Simulation summary

When the beta-SnWO4(100) surface (O termination above O) is calculated with r²SCAN, the outward relaxation of surface O atoms relative to the slab center is -0.35 Å. We ran r²SCAN on the MgBeS2(110) surface (I-42d, No. 122) (S termination above MgBe) and found that its outward relaxation of surface S atoms relative to the slab center is 0.04 Å. When the TiCoAs(210) surface (Pnma, No. 62) (As termination above Ti) is calculated with r²SCAN, the outward relaxation of surface As atoms relative to the slab center is 0.11 Å. When the (20-21) surface of Ge3SiO8 (P3221) (ending in O over 3 O) is calculated with r²SCAN, the outward relaxation of surface O atoms relative to the slab center is -0.43 Å. When the LaAu3In4(001) surface (P4/mmm, No. 123) (half a plane of Au termination above 2 In) is calculated with r²SCAN, the outward relaxation of surface Au atoms relative to the slab center is -0.45 Å. We ran r2SCAN+rVV10 on the Cd(OH)Cl(10-10) surface (P63mc, No. 186) (half a plane of O2H2 termination above CdCl) and found that its outward relaxation of surface O atoms relative to the slab center is -0.29 Å and its outward relaxation of surface H atoms relative to the slab center is -0.04 Å. When the (011) surface of Cs(NH3)OH (P21/c) (ending in H over 2 H (out of 3 H), H (out of 3 H) and NO) is calculated with r2SCAN+rVV10, the outward relaxation of surface H atoms relative to the slab center is 0.02 Å. When the Ba2LaGeSe5(010) surface (Cmc21, No. 36) (Se termination above Se) is calculated with r2SCAN+rVV10, the outward relaxation of surface Se atoms relative to the slab center is -0.05 Å. We ran r²SCAN on the (001) surface of EuAu2Si2 (I4/mmm) (ending in half a plane of Au over Si) and found that its outward relaxation of surface Au atoms relative to the slab center is -0.40 Å. When the B13C2(10-11) surface (R-3m, No. 166) (half a plane of B termination above C) is calculated with r²SCAN, the outward relaxation of surface B atoms relative to the slab center is -0.18 Å. We ran r²SCAN on a (100)-oriented surface of kyanite (Al2SiO5) (P-1, No. 2) (O (out of AlO) termination above Al (out of AlO) and O) and found that its outward relaxation of surface O atoms relative to the slab center is 0.02 Å. We ran r²SCAN on the (100) surface of PdIn (Pm-3m) (ending in half a plane of Pd over In) and found that its outward relaxation of surface Pd atoms relative to the slab center is -0.35 Å. We ran r2SCAN+U on the monoclinic WO2(010) surface (O termination above O and W) and found that its outward relaxation of surface O atoms relative to the slab center is 0.26 Å. When the CaIrZn3(110) surface (P4/nmm, No. 129) (half a plane of CaZn termination above IrZn2) is calculated with r²SCAN, the outward relaxation of surface Zn atoms relative to the slab center is -1.44 Å and the outward relaxation of surface Ca atoms relative to the slab center is -0.63 Å. We ran r²SCAN on the CaMg2Au(001) surface (Cmcm, No. 63) (Mg termination above CaAu) and found that its outward relaxation of surface Mg atoms relative to the slab center is -0.12 Å. When the Ru3Sn7(111) surface (Im-3m, No. 229) (Sn termination above Ru3Sn3) is calculated with r²SCAN, the outward relaxation of surface Sn atoms relative to the slab center is -0.04 Å. We ran r²SCAN on the (10-1) surface of Ca3Si2P4 (P21/c) (ending in Si over SiP) and found that its outward relaxation of surface Si atoms relative to the slab center is -0.90 Å. We ran r²SCAN on the BaNi2P2(001) surface (I4/mmm, No. 139) (half a plane of Ba termination above P) and found that its outward relaxation of surface Ba atoms relative to the slab center is -0.35 Å. We ran r2SCAN+rVV10 on the Cu2GeTe3(010) surface (Imm2, No. 44) (CuTe termination above GeTe) and found that its outward relaxation of surface Cu atoms relative to the slab center is -0.51 Å and its outward relaxation of surface Te atoms relative to the slab center is 0.09 Å. We ran r²SCAN on the (010) surface of LiZn(CO3)(OH) (Pmn21) (ending in O over Zn) and found that its outward relaxation of surface O atoms relative to the slab center is -0.01 Å. When the Nb10Si7(0001) surface (P-31m, No. 162) (half a plane of Nb2Si termination above 3 Si) is calculated with r²SCAN, the outward relaxation of surface Nb atoms relative to the slab center is -0.16 Å and the outward relaxation of surface Si atoms relative to the slab center is 0.15 Å. When the Sr2Rh3Ir(10-11) surface (R-3m, No. 166) (half a plane of Rh termination above Sr) is calculated with r²SCAN, the outward relaxation of surface Rh atoms relative to the slab center is -0.34 Å. We ran r²SCAN on the Hf5Si3N(11-22) surface (P63/mcm, No. 193) (Si termination above 2 Hf) and found that its outward relaxation of surface Si atoms relative to the slab center is -0.17 Å. When the Sr(BF4)3(10-11) surface (P63/m, No. 176) (half a plane of F termination above F (out of BF), F (out of BF), B (out of BF), F, B (out of BF), half a plane of F and 3 F) is calculated with r²SCAN (remark: The work function lies outside the usual range, so it may be wrong), the outward relaxation of surface F atoms relative to the slab center is -0.52 Å. We ran r²SCAN on a (110)-oriented surface of purple plague (AuAl2) (Fm-3m, No. 225) (AuAl2 termination above AuAl2) and found that its outward relaxation of surface Au atoms relative to the slab center is -0.07 Å and its outward relaxation of surface Al atoms relative to the slab center is -0.05 Å. When the Y2Co(20-1) surface (C2/m, No. 12) (Y termination above Y and Co) is calculated with r²SCAN, the outward relaxation of surface Y atoms relative to the slab center is -0.06 Å. When the (110) surface of NdRhSi2 (Cmcm) (ending in Nd over Si) is calculated with r²SCAN, the outward relaxation of surface Nd atoms relative to the slab center is -0.22 Å. We ran r²SCAN on the CuAgZn2(102) surface (P4/mmm, No. 123) (Zn termination above CuAg) and found that its outward relaxation of surface Zn atoms relative to the slab center is 0.07 Å. When the trigonal K2GeF6(01-11) surface (2 F termination above F) is calculated with r²SCAN, the outward relaxation of surface F atoms relative to the slab center is -0.01 Å. We ran r²SCAN on the Mg4P6N12Se(110) surface (I-43m, No. 217) (half a plane of P termination above 2 N) and found that its outward relaxation of surface P atoms relative to the slab center is 0.04 Å. We ran r²SCAN on the (210) surface of BaSO4 (Pnma) (ending in O over O and BaSO2) and found that its outward relaxation of surface O atoms relative to the slab center is 0.08 Å. When the Au2InGa(100) surface (P21/m, No. 11) (2 Au termination above In) is calculated with r²SCAN, the outward relaxation of surface Au atoms relative to the slab center is -0.12 Å.